First-principles data

Crystal, Case, Method, Remark, Result
amorphous SiO2 with 4.1 OH per nm², "reaction [C2F3O2]* + Mo(CO)6 → [C2F3O2]Mo(CO)5* + CO at a full inhibitor layer of CF3COOH (bound by CF3COOH + OH* → C2O2F3* + H2O; 3.4 per nm²), less one molecule per cell,, 1.45 nm² cell, gas at 10 Pa", transition-state theory on ωB97M-V//r²SCAN+rVV10, not checked against measurements; an unconfirmed saddle; one patch of a glass that a learned potential made; the separated products may be too high; the slab has a lower form; with estimated vibrations, "log10 of the net rate per site in s⁻¹ at 150 °C, ignoring competing reactions -9.7; log10 of the net rate per site in s⁻¹ at 250 °C, ignoring competing reactions -7.8; log10 of the net rate per site in s⁻¹ at 350 °C, ignoring competing reactions -6.5"
amorphous Si3N4 with 4.3 NH2 and 4.3 NH per nm², "reaction C2F3O2* + H* → CF3COOH at a full inhibitor layer of CF3COOH (bound by CF3COOH + NH2* → C2O2F3* + NH3; 3.4 per nm²), 1.16 nm² cell", transition-state theory on rev-vdW-DF2//r²SCAN+rVV10, r2SCAN+rVV10 missed its lab check on layers' densities and losses; its edge-sharing tetrahedra may be unusually reactive; no saddle was found; one patch of a glass that a learned potential made; the loss may only thin the layer; the slab has a lower form; with estimated vibrations, "log10 of the net rate per site in s⁻¹ at 150 °C, ignoring competing reactions -22.5; log10 of the net rate per site in s⁻¹ at 250 °C, ignoring competing reactions -14.8; log10 of the net rate per site in s⁻¹ at 350 °C, ignoring competing reactions -9.6; log10 of the net rate per site in s⁻¹ at 450 °C, ignoring competing reactions -5.9"
"amorphous HfO2 with 6.7 OH per nm², carrying the product of O-H* + RuO4 → O-RuO3(OH)*", "reaction RuO3(OH)* + H2 → (RuO3(OH)·H2)* (with its H-H bond parted), 1.19 nm² cell, gas at 10 Pa", transition-state theory on r²SCAN+rVV10, not checked against measurements; one patch of a glass that a learned potential made, "log10 of the net rate per site in s⁻¹ at 150 °C, ignoring competing reactions 1.0; log10 of the net rate per site in s⁻¹ at 250 °C, ignoring competing reactions 1.4; log10 of the net rate per site in s⁻¹ at 350 °C, ignoring competing reactions 1.7; log10 of the net rate per site in s⁻¹ at 450 °C, ignoring competing reactions 1.9"
"amorphous WO3 slab with a surface OH density of 4.1 per nm², modeling the native oxide on tungsten", "reaction [C4H9O3P]H* + MoCl5 → [C4H9O3P]MoCl4* + HCl at a full inhibitor layer of butylphosphonic acid (bound by BuPO3H2 + OH* → PC4H10O3* + H2O; 1.4 per nm²), 1.46 nm² cell, gas at 10 Pa", transition-state theory on HSE06-D3(BJ)//r²SCAN+rVV10, not checked against measurements; a chelated product may be lower; no saddle was found; one patch of a glass that a learned potential made; the products lie above the transition state; with estimated vibrations, "log10 of the net rate per site in s⁻¹ at 250 °C, ignoring competing reactions 1.8; log10 of the net rate per site in s⁻¹ at 400 °C, ignoring competing reactions 1.9; log10 of the net rate per site in s⁻¹ at 550 °C, ignoring competing reactions 2.0"
clean Mo(110), "reaction [C5H7O2]* + Mo(NtBu)2(NMe2)2 → NMe2* + [C5H7O2]Mo(NtBu)2(NMe2)* (Mo(NtBu)2(NMe2)2 = bis(tert-butylimido)bis(dimethylamido)molybdenum) at a full inhibitor layer of acetylacetone (enol) (bound by Hacac → C5H7O2* + ½ H2; 3.3 per nm²), 1.54 nm² cell, gas at 10 Pa", transition-state theory on r²SCAN+rVV10, "not checked against measurements; from a constrained structure, not a true saddle; the final products' energy is unknown; with estimated vibrations", "log10 of the net rate per site in s⁻¹ at 150 °C, ignoring competing reactions -49.1; log10 of the net rate per site in s⁻¹ at 250 °C, ignoring competing reactions -40.9; log10 of the net rate per site in s⁻¹ at 350 °C, ignoring competing reactions -35.4"
bare TiN(100) surface, "reaction Ru(dmbd)(CO)3 → Ru(CO)3* + dmbd* (Ru(dmbd)(CO)3 = tricarbonyl(2,3-dimethylbutadiene)ruthenium) at a full inhibitor layer of acetylacetone (enol) (bound by Hacac → C5H7O2* + ½ H2; 3.4 per nm²), less one molecule per cell,, 1.78 nm² cell, gas at 10 Pa", transition-state theory on r²SCAN+rVV10, "not checked against measurements; from a constrained structure, not a true saddle; its electronic state is in doubt; the final products' energy is unknown; with estimated vibrations", "log10 of the net rate per site in s⁻¹ at 150 °C, ignoring competing reactions -28.1; log10 of the net rate per site in s⁻¹ at 250 °C, ignoring competing reactions -23.4; log10 of the net rate per site in s⁻¹ at 350 °C, ignoring competing reactions -20.2"
amorphous Al2O3 surface with an OH density of 7.2 nm⁻², "reaction Mo(CO)6 → Mo(CO)5* + CO at a full inhibitor layer of hexanethiol (bound by HexSH + OH* → C6H13S* + H2O; 4.5 per nm²), less one molecule per cell,, 1.11 nm² cell, gas at 10 Pa", transition-state theory on ωB97M-V//r²SCAN+rVV10, "not checked against measurements; from a constrained structure, not a true saddle; one patch of a glass that a learned potential made; the slab has a lower form; with estimated vibrations", "log10 of the net rate per site in s⁻¹ at 150 °C, ignoring competing reactions -25.4; log10 of the net rate per site in s⁻¹ at 250 °C, ignoring competing reactions -20.6; log10 of the net rate per site in s⁻¹ at 350 °C, ignoring competing reactions -17.3"
clean W(110), "reaction HfCp(NMe2)3 → C11H22HfN3* + H* (by C-H scission; HfCp(NMe2)3 = (cyclopentadienyl)tris(dimethylamido)hafnium) at a full inhibitor layer of hexanethiol (bound by HexSH → C6H13S* + ½ H2; 6.1 per nm²), 1.48 nm² cell, gas at 10 Pa", transition-state theory on r²SCAN+rVV10, "not checked against measurements; from a constrained structure, not a true saddle; other bonds change too; the final products' energy is unknown; the inhibitors move aside, over an unknown barrier; with estimated vibrations", "log10 of the net rate per site in s⁻¹ at 150 °C, ignoring competing reactions -135.9; log10 of the net rate per site in s⁻¹ at 250 °C, ignoring competing reactions -111.3; log10 of the net rate per site in s⁻¹ at 350 °C, ignoring competing reactions -94.5"
"hydroxylated ZrO2(-111) in the monoclinic phase, with 4.5 bridging OH/nm²", "reaction O-H* + MoCl5 → O-MoCl4* + HCl at a full inhibitor layer of bis(dimethylamino)dimethylsilane (bound by SiMe2(NMe2)2 + H* → SiC4H12N* + C2H7N; 2.3 per nm²), less one molecule per cell,, 1.33 nm² cell, gas at 10 Pa", transition-state theory on rev-vdW-DF2//r²SCAN+rVV10, not checked against measurements; with estimated vibrations, "log10 of the net rate per site in s⁻¹ at 250 °C, ignoring competing reactions -1.6; log10 of the net rate per site in s⁻¹ at 400 °C, ignoring competing reactions 1.8; log10 of the net rate per site in s⁻¹ at 550 °C, ignoring competing reactions 3.7"
amorphous Ta2O5 surface with an OH density of 4.7 nm⁻², "reaction Ru(EtCp)2 → Ru(EtCp)* + EtCp* (Ru(EtCp)2 = bis(ethylcyclopentadienyl)ruthenium), 1.27 nm² cell, gas at 10 Pa", transition-state theory on optB88-vdW//r²SCAN+rVV10, "r2SCAN+rVV10 missed its lab check on sticking probabilities; a lower path may exist; one patch of a glass that a learned potential made; the product can fall back, so it assumes a further step that takes 1 s; the slab has a lower form; with estimated vibrations", "log10 of the net rate per site in s⁻¹ at 150 °C, ignoring competing reactions -28.9; log10 of the net rate per site in s⁻¹ at 250 °C, ignoring competing reactions -23.9; log10 of the net rate per site in s⁻¹ at 350 °C, ignoring competing reactions -22.2; log10 of the net rate per site in s⁻¹ at 450 °C, ignoring competing reactions -21.3"
bare Ru(0001), "reaction [C5H14NSi]* + HfCp(OMe)3 → OMe* + [C5H14NSi]Hf(C5H5)(OMe)2* (HfCp(OMe)3 = (cyclopentadienyl)trimethoxohafnium) at a full inhibitor layer of (dimethylamino)trimethylsilane (bound by SiMe3(NMe2) → SiC5H14N* + ½ H2; 1.9 per nm²), 1.57 nm² cell, gas at 10 Pa", transition-state theory on optB88-vdW//r²SCAN+rVV10, "not checked against measurements; an unconfirmed saddle; the product can fall back, so it assumes a further step that takes 1 s; with estimated vibrations", "log10 of the net rate per site in s⁻¹ at 150 °C, ignoring competing reactions -25.0; log10 of the net rate per site in s⁻¹ at 250 °C, ignoring competing reactions -24.0; log10 of the net rate per site in s⁻¹ at 350 °C, ignoring competing reactions -23.3"
"Si(100)-(2×1), with one H on each dimer atom", "reaction PH2(tBu) → PH(tBu)* + H* (opening one of the surface's Si-Si bonds; PH2(tBu) = (tert-butyl)phosphine), 1.18 nm² cell, gas at 10 Pa", transition-state theory on r²SCAN+rVV10, "this method missed its lab check on sticking probabilities; the product can fall back, so it assumes a further step that takes 1 s", "log10 of the net rate per site in s⁻¹ at 150 °C, ignoring competing reactions -10.2; log10 of the net rate per site in s⁻¹ at 250 °C, ignoring competing reactions -8.9; log10 of the net rate per site in s⁻¹ at 350 °C, ignoring competing reactions -9.4; log10 of the net rate per site in s⁻¹ at 450 °C, ignoring competing reactions -9.9"
"Ge(100)-(2×1), with one H on each dimer atom", "reaction GeCl4 → GeCl3* + Cl*, 1.28 nm² cell, gas at 10 Pa", transition-state theory on r²SCAN+rVV10, "this method missed its lab check on sticking probabilities; from a constrained structure, not a true saddle; the product can fall back, so it assumes a further step that takes 1 s; with estimated vibrations", "log10 of the net rate per site in s⁻¹ at 150 °C, ignoring competing reactions -8.7; log10 of the net rate per site in s⁻¹ at 250 °C, ignoring competing reactions -7.0; log10 of the net rate per site in s⁻¹ at 350 °C, ignoring competing reactions -6.9; log10 of the net rate per site in s⁻¹ at 450 °C, ignoring competing reactions -7.6"
bare Cu(111), "reaction Ru(tmm)(CO)3 → Ru(CO)3* + tmm* (Ru(tmm)(CO)3 = tricarbonyl(trimethylenemethane)ruthenium) at a full inhibitor layer of hexanethiol (bound by HexSH → C6H13S* + ½ H2; 6.1 per nm²), 1.48 nm² cell, gas at 10 Pa", transition-state theory on r²SCAN+rVV10, "not checked against measurements; from a constrained structure, not a true saddle; the final products' energy is unknown; the inhibitors move aside, over an unknown barrier; with estimated vibrations", "log10 of the net rate per site in s⁻¹ at 150 °C, ignoring competing reactions -90.8; log10 of the net rate per site in s⁻¹ at 250 °C, ignoring competing reactions -73.5; log10 of the net rate per site in s⁻¹ at 350 °C, ignoring competing reactions -61.7"
clean TiSi2(001) with the C54 structure, "reaction Hf(NMe2)4 → C8H23HfN4* + H* (by C-H scission; Hf(NMe2)4 = tetrakis(dimethylamido)hafnium) at a full inhibitor layer of acetylacetone (enol) (bound by Hacac → C5H7O2* + H*; 2.6 per nm²), 1.57 nm² cell, gas at 10 Pa", transition-state theory on optB88-vdW//r²SCAN+rVV10, not checked against measurements; other bonds change too; the slab has a lower form; with estimated vibrations, "log10 of the net rate per site in s⁻¹ at 150 °C, ignoring competing reactions -18.3; log10 of the net rate per site in s⁻¹ at 250 °C, ignoring competing reactions -16.2; log10 of the net rate per site in s⁻¹ at 350 °C, ignoring competing reactions -14.7"
amorphous MoO3 with 4.1 OH/nm² (model of the native oxide on Mo), "reaction O-H* + Hf(MeCp)2Me(OMe) → O-Hf(MeCp)2(OMe)* + CH4 (Hf(MeCp)2Me(OMe) = methoxo(methyl)bis(methylcyclopentadienyl)hafnium), 1.46 nm² cell, gas at 10 Pa", transition-state theory on r²SCAN+rVV10, "this method missed its lab check on sticking probabilities; a lower, reacted state exists; an electron probably moves on adsorption; an upper limit; from a constrained structure, not a true saddle; one patch of a glass that a learned potential made; with estimated vibrations", "log10 of the net rate per site in s⁻¹ at 150 °C, ignoring competing reactions -0.8; log10 of the net rate per site in s⁻¹ at 250 °C, ignoring competing reactions -1.5; log10 of the net rate per site in s⁻¹ at 350 °C, ignoring competing reactions -1.9; log10 of the net rate per site in s⁻¹ at 450 °C, ignoring competing reactions -2.1"